DFT results

zincblende SiC, Au incorporated on the Si sublattice, neutral defect with 3 unpaired electrons by PBEsol (partly with r2SCAN force constants) + T-matrix and Boltzmann transport (remark: the same calculation in r2SCAN missed its lab check; leaves out scattering by the defect's spin or reorientation; from a small supercell, whose images affect the defect strongly) => lattice thermal conductivity κ<sub>L</sub> (300 K, 1e17 defects/cm³) 479 W/(m K), κ<sub>ph</sub> (T = 300 K, n<sub>def</sub> = 1 × 10¹⁸ cm⁻³) 458 W/(m K), lattice thermal conductivity (LTC) with 1 × 10^19 defects/cm^3 at T = 300 K 363 W/(m K), lattice thermal conductivity at 300 K for a defect concentration of 1 × 10²⁰ cm⁻³ 161 W/(m K)